Simulation summary

The reaction Hf(NEtMe)4 → Hf(NEtMe)3* + NEtMe* (opening one of the surface's Si-O bonds; Hf(NEtMe)4 = tetrakis(ethylmethylamido)hafnium) on a-SiO2 with 4.1 F/nm² (1.45 nm² supercell) was studied in r2SCAN+rVV10 (remark: one patch of a glass that a learned potential made; the slab has a lower form), where its transition-state Bader charge of the reacting Si atom equals 3.30 e, its transition-state Bader charge of the reacting O atom equals -1.58 e, its transition-state Bader charge of the reacting Hf atom equals 2.46 e and its transition-state Bader charge of the reacting N atom equals -1.50 e.